When SiICH3* dissociation to CH3* + SiI* on Mo3Si(110)-Si is calculated with optB88-vdW//rev-vdW-DF2 (remark: the same calculation in rev-vdW-DF2 missed its lab check), the activation energy (E_a) relative to the adsorbed reactant state is 1.42 eV.
We ran r2SCAN+rVV10 on the band of the umbrella of CH3 bonded to Si (3 modes per cell) at the reacting site after the step O-H* + SiMe3Cl → O-SiMe3* + HCl on amorphous SiO2 with 4.1 OH per nm² (1.5 nm² cell) (remark: not checked against measurements; one small patch, and a learned potential made the glass; the product may have lower forms) and found that its out-of-plane IR intensity per cell is 32 km/mol.